Calculated properties

F diffusion along the Σ5 (001) twist GB in fcc Ir was studied in RPBE (remark: the same calculation in r2SCAN missed its lab check), where its activation energy Q for diffusion parallel to [310], incl. any defect formation equals 1.97 eV, its activation energy Q for diffusion parallel to [-130], incl. any defect formation equals 1.98 eV, its activation energy difference relative to bulk diffusion, along the easiest direction equals -0.84 eV and its Qgb,min − Q_bulk + E_seg equals -2.30 eV.
Within DFT-r2SCAN, B diffusion along the [1-210] symmetric tilt boundary with a (10-12) boundary plane in hcp Ru (remark: this method missed its lab check) is found to have an activation energy Q for diffusion parallel to [1-210], incl. any defect formation of 0.86 eV, an activation energy Q for diffusion parallel to [10-1-1], incl. any defect formation of 2.50 eV, an activation energy difference relative to bulk diffusion, along the easiest direction of -0.89 eV and a Qgb,min − Q_bulk + E_seg of -1.85 eV.